DFT results

rev-vdW-DF2//r2SCAN+rVV10 gives C2H4 adsorbed on Si(111), with one H on each top Si atom (coverage 0.87 per nm², reacted: C2H5 (with H from the surface, on Si)) (remark: not checked against measurements; other products may be lower) a reactive adsorption energy from the gas (negative if exothermic) of -1.50 eV.
HSE06-D3//r2SCAN+rVV10 predicts that BF3 adsorbed on Si-CH3-terminated a-SiO2 (4.1 Si-CH3 nm⁻²) (coverage 0.69 per nm², reacted: split into BCH3F2 (with CH3 from the surface, unbound) and F (on Si), 1 B-F bond opened) (remark: not checked against measurements; one small patch, and a learned potential made the glass; other products may be lower) has a reactive adsorption energy from the gas (negative if exothermic) of -0.75 eV.